{"formula": "ferroelectric orthorhombic hafnium oxide", "case": "hafnium–oxygen divacancy, net charge -1, electron spin 1/2, host O site with 3 bonds to Hf averaging 2.10 Å, symmetry close to C1", "xc": "r2SCAN on HSE06 geometries", "remark": "this charge is never the stable one; the electron may be partly the host's own", "spin population summed over all Hf atoms [electrons]": -0.03, "spin population summed over all O atoms [electrons]": 1.03}
{"formula": "ordered Hf₀.₅Zr₀.₅O₂", "sg": "Pc", "case": "Ti substitutional on Hf, polar orthorhombic phase, Hf and Zr in alternate (001) planes, charge -2, spin 1, about C1 symmetry", "xc": "PBEsol on HSE06 geometries", "spin population summed over all Hf atoms [electrons]": 0.07, "spin population summed over all O atoms [electrons]": 0.31, "spin population summed over all Ti atoms [electrons]": 1.39, "spin population summed over all Zr atoms [electrons]": 0.23}